First-principles data

single Rh adatom at an Si-substituted A-type step of Rh(111), with every second edge atom replaced by Si by transition-state theory on r²SCAN+rVV10 with PBEsol's prefactor (remark: this method missed its lab check on barriers; the adatom is metastable, as it's lower once it enters or rearranges the surface; the slab's magnetism may be an artefact; the added element's arrangement is assumed) -> intralayer hop rate per path on the terrace, 25 °C 2.1e+10 s⁻¹, intralayer hop rate per path on the terrace, 100 °C 5.3e+10 s⁻¹
monoclinic hafnium(IV) oxide, Au-on-Hf substitution, net spin 0 μB at charge -1 and 1 μB at charge -2 by DFT-r2SCAN (remark: such barriers missed their lab check, and real ones can be far lower) -> classical barrier for electron capture at charge state -1 (configuration-coordinate diagram) 0.10 eV, Marcus barrier for electron capture in charge state -1 0.10 eV
Σ29 (730)[001] symmetric tilt grain boundary in bcc Mo by DFT-PBEsol (remark: not checked against measurements) -> ideal work of separation 4.77 J m⁻²
β-trisilicon tetranitride, Cr-on-Si substitution, net spin 3 μB at charge -1 and 4 μB at charge -2 by DFT-HSE06 (remark: such energies were too low in their lab check) -> vertical optical emission energy, conduction band to defect, charge -1 before capture 0.87 eV, vertical electron photoionization energy of the defect in charge state -2 2.40 eV, vertical photoluminescence energy for hole capture at charge -2 3.37 eV, vertical absorption energy for exciting a valence band electron to the defect at charge -1 4.90 eV
reaction RuCp2* → Ru(Cp)* + (Cp)* on Ru(0001) precovered with 7.5 NH per nm², 1.59 nm² cell by harmonic transition-state theory on r²SCAN+rVV10//rev-vdW-DF2 (remark: the same calculation in rev-vdW-DF2 missed its lab check on clean surfaces' barriers; the barrier may be too high, as the path starts above the reactants' lowest state; DFT didn't follow the whole path; may be too fast, as any rise to the separated fragments isn't counted) -> log10(k<sub>1</sub>/s⁻¹), forward step, T = 200 °C -6.5, log10(k<sub>1</sub>/s⁻¹), forward step, T = 300 °C -3.2, log10(k<sub>1</sub>/s⁻¹), forward step, T = 400 °C -0.9, log10 γ (reaction probability per gas-phase collision with the surface, no blocking by the layer, 300 °C) -11.0
bare Si(100), with buckled dimers (p(2×2)), C atom (bonded to H, 2 C and Co; one of 4 alike) of intact adsorbed CoCp(CO)2, coverage 0.85 per nm² by HSE06 ΔSCF on r²SCAN+rVV10 geometries (remark: its lab check passed, but had no case like this; partly dissociated, with a bond stretched by over 18%; less sure, as electrons probably drifted into a level that the hole pulls down) -> E<sub>B</sub>(C 1s) (adsorbate-free surface E<sub>vac</sub> = 0, calibrated to one experimental line) 289.54 eV
hexagonal hafnium metal (P6<sub>3</sub>/mmc, hexagonal), Al diffusion by exchange with a vacancy, on Hf's site, paired with a vacancy of Hf by DFT-r2SCAN -> magnetic moment of Al at the transition state 0.0 μ_B, transition-state relaxation volume -10.7 Å³, shortest Al–Hf separation in the transition-state geometry 2.76 Å
(101) face of alpha-cristobalite SiO<sub>2</sub> carrying 4.9 hydroxyls per square nanometre as single silanols, surface O atom (bonded to Si, and to In of the adsorbate; accepting an H bond from O; 0.3 Å below the adsorbate-free surface's top heavy atom) beside the adsorbed product of the step O-InMe2* + O3 → O-InMe(CH2-OOOH)* (earlier: InMe3 binds at O-H and loses Me as CH4), coverage 0.61 per nm² by r²SCAN on r²SCAN+rVV10 geometries (remark: the product may have lower forms) -> Bader charge on O in the ground state -1.50 e, net Bader charge of the core-ionized oxygen atom, core-hole charge included -0.86 e